Computed values

Formula	Method	Distance to the nearest Mg atom (at the easiest hop's saddle) [Å]	Height above the clean surface's outermost atom (at the easiest hop's saddle) [Å]	Magnitude of its Hirshfeld spin moment (at the easiest hop's saddle) [μB]
single Zn adatom on the Mg(0001) surface	r2SCAN+rVV10	2.65	1.76	0.00